Simulation summary

pristine Mo(110) compared with an amorphous Si3N4 surface carrying 4.3 NH2 and 4.3 NH groups per nm², initial uptake of Mo(CO)6 after the inhibitor (dimethylamino)trimethylsilane (100 Pa; a full layer wherever it stays), precursor at 10 Pa by transition-state theory on optB88-vdW//r2SCAN+rVV10 (no better than guessing on published processes) (remark: r2SCAN+rVV10 missed its lab check on sticking probabilities; first steps on ideal surfaces, not a film's selectivity; one patch of a glass that a learned potential made; the slab has a lower form; this approach missed its lab check on selectivity; uptake on Mo(110) is rough) -> base-10 logarithm of the uptake rate on Mo(110) relative to Si3N4 at 150 °C -0.2, base-10 logarithm of the uptake rate on Mo(110) relative to Si3N4 at 250 °C -0.4, base-10 logarithm of the uptake rate on Mo(110) relative to Si3N4 at 350 °C -0.6